Simulation summary

- amorphous In-Ga-Zn oxide (In:Ga:Zn = 2:1:1), O atom (bonded to 2 In and 1 Ga at 1.85 to 2.15 Å), defect-free, quenched sample 1: r2SCAN with semicore states (remark: such values missed their lab check; a learned potential made the glass) ¹⁷O quadrupolar coupling constant C_Q 4.45 MHz
- otherwise clean Si(001)-2×1, calculated in a cell of four dimers, reaction Cl* + H* → HCl(g) (recombinative desorption) at the two atoms of one dimer (Si-Cl and Si-H), in-plane supercell area 1.18 nm²: RPBE//r2SCAN+rVV10 (remark: not checked against measurements) reaction energy to the separated products 2.32 eV
- one Ag atom on free-standing monolayer 1H-MoSe2 with two neighbouring empty Se columns, where it lands: r2SCAN+rVV10 electrons lost by Ag according to Bader charge analysis 0.15 e, atomic moment of silver by Hirshfeld analysis 0.00 Bohr magnetons, total spin moment M$_{tot}$ 1 Bohr magnetons, shortest Ag–Mo interatomic distance 2.80 angstrom
- Al(111) with 0.9 Br/nm² on the terrace, etch step *AlBr + *Br → AlBr2(g) (the Al is an adatom, and takes Br from the terrace), 1.10 nm² slab cell: rev-vdW-DF2//r2SCAN+rVV10 (remark: not checked against measurements) energy of reaction to the adsorbed products, desorption energy not included -0.27 eV
- Hf$_2$Si$_2$O$_5$N$_2$ glass, reaction Hf-O + H2O → Hf-OH + H-O of one molecule with one Hf-O bond, one site picked for a low-lying product, d(Hf–O) = 1.96 Å, ∠Hf–O–Hf = 147°, attacked Hf bound to 6 O, leaving O to 2 Hf: r2SCAN+rVV10 (remark: a learned potential made the glass) calculated electronic gap of the cell at k = 0 before the gas molecule enters 3.14 eV, calculated zone-center band gap of the supercell with the intact molecule next to the reaction site 3.21 eV
- reaction PtOCl2(g) → PtCl2(g) + O(g): r2SCAN-D4//ωB97X-D3(BJ) (remark: not checked against measurements; a ground state's spin is unsure) bond dissociation energy (BDE) at 0 K 2.94 eV
- LuNiAl$_2$ [Cmcm], after r2SCAN structural relaxation, unit cell with a < c < b: r2SCAN areal ballistic conductance for transport normal to the (111) plane 0.508 ×10¹⁵ S/m²
- α-Al2O3 [R-3c], La on Al's site, charge +1, spin 1/2, about C1 symmetry, nucleus: O with 4 Al at 1.84 to 1.99 Å, 2.75 Å from the atom with the most spin: DD-PBE0 on HSE06 geometries ¹⁷O isotropic hyperfine coupling constant -4.33 MHz, b(¹⁷O) in A∥ = a + 2b -4.21 MHz, electric quadrupole interaction constant eQV_zz/h of O-17 2.28 MHz, ∫(ρ↑ − ρ↓) dV over the atom's Voronoi cell 0.022 electrons